Calculated properties

CClN in Pmmn, at p = 1.5 GPa / HSE06+D3 (remark: doubtful) / hole conductivity effective mass (directional harmonic mean): 3.649 mₑ
CSe2 in P42/mnm, at 4 GPa / DFT (LDA) (remark: doubtful) / hole conductivity effective mass (directional harmonic mean): 0.501 mₑ
Al6N5As in R3, under biaxial strain of -0.5% in the (0001) plane / DFT (r2SCAN) / hole conductivity effective mass (directional harmonic mean): 0.857 mₑ / E(ε) − E(0): 0.818 meV/atom / mean in-plane stress σ_∥ (positive = tensile): -2.019 GPa
Ba2AlNbO6 in Fm-3m, under biaxial strain of -1% in the (111) plane / hybrid DFT (HSE06) (remark: doubtful: the result may have an error that comes from the set-up or the analysis) / hole conductivity effective mass (directional harmonic mean): 1.211 mₑ
C6H10F6N2Si in P2/c, at p = 4 GPa / rVV10 / hole conductivity effective mass (directional harmonic mean): 4.004 mₑ
ZnHF in Pmn21, lattice fixed to that of MgHF / LAK / hole conductivity effective mass (directional harmonic mean): 0.642 mₑ / median photon energy of the optical transitions: 7.189 eV
Pb2MgZnSe4 in Pm / WC / hole conductivity effective mass (directional harmonic mean): 0.633 mₑ
Cs3NbO8 in I-42m / hybrid DFT (HSE06) (remark: doubtful: two programs disagree under PBEsol) / hole conductivity effective mass (directional harmonic mean): 4.981 mₑ
MgCs2SiTeSe3 in Cm / DFT-PBEsol / hole conductivity effective mass (directional harmonic mean): 0.556 mₑ / median photon energy of the optical transitions: 5.487 eV / G_VRH: 10.05 GPa / aggregate Young's modulus Y (VRH): 25.84 GPa / Poisson's ratio (Voigt–Reuss–Hill average): 0.286
AgAlTiO4 in I-4 / DFT-PBEsol (remark: doubtful) / hole conductivity effective mass (directional harmonic mean): 3.596 mₑ
C9H7N3OSe in P-1 / r²SCAN+D3(BJ) (remark: doubtful) / hole conductivity effective mass (directional harmonic mean): 4.567 mₑ
Ag2AlInSTe3 in P1 / DFT (r2SCAN) / hole conductivity effective mass (directional harmonic mean): 0.307 mₑ
Cu2ScInO4 in R-3m / r²SCAN+D3(BJ)-ATM (remark: doubtful) / hole conductivity effective mass (directional harmonic mean): 8.373 mₑ
CsCl3 in R-3m / TPSS (remark: doubtful) / hole conductivity effective mass (directional harmonic mean): 2.440 mₑ
Mg3SSe2 in Immm / MS0 (remark: doubtful) / hole conductivity effective mass (directional harmonic mean): 0.758 mₑ
TlGaF6 in R-3, lattice fixed to that of InGaF6 / hybrid DFT (HSE06) (remark: doubtful) / hole conductivity effective mass (directional harmonic mean): 2.160 mₑ